First-principles data

We ran DFT-r2SCAN on an O atom (neighbours Ga at 1.87 Å (which has 4 O), Ga at 1.87 Å (4 O), In at 2.11 Å (5 O); 2.53 Å from the defect) at an O vacancy holding one H (charge +1; as H on metal; the missing O was bonded to 3 In and 1 Ga; nearest metals In at 2.1 Å, In at 2.2 Å, Ga at 2.3 Å, In at 2.3 Å and Ga at 3.3 Å) in InGaZnO₄ with an amorphous structure (remark: not checked against measurements; a learned potential made the glass; without the cell's charged background, about 0.2 eV higher per unit of positive charge; with the core hole its sign may differ) and found that its initial-state O 1s binding-energy shift (relative to its element's mean in the defect-free film) is 0.85 eV and its initial-state O 1s binding-energy shift (relative to the same atom without the defect) is 0.41 eV.
When the recoil ejection of SiF from the surface of Si(111) with singly terminated top-layer atoms (7.8 per nm² carrying F instead of Cl, any others keeping Cl) (one run with SiF recoiling as a unit at an initial 7.584 eV along the outward normal, bound to the surface by 3 Si–Si bonds, its Si starting 1.61 Å below the uppermost atom, 1.15 nm² supercell at 0 K) is calculated with r²SCAN molecular dynamics, the largest displacement in the slab (as the SiF comes clear) is 0.36 Å.
We ran r²SCAN+rVV10 with HSE06 band edges on a F dopant on a Se site in α-GeSe (remark: this method missed its lab check) and found that its transition level above valence band (+1/-1) is 0.82 eV and its transition level below conduction band (+1/-1) is 0.53 eV.
When wurtzite-type AlN with boron substituted on 16.7% of the cation sites (uniform switching path through layered-hexagonal, (0001) film, ε_biax = -3%, one quasirandom Al₄₀B₈N₄₈ cell) is calculated with r²SCAN+rVV10, the spontaneous polarization (half the charge switched along c) is 156.3 μC/cm², the mean travel of the anions relative to the cations is 1.233 Å and the effective charge of an anion over its travel is -2.90 e.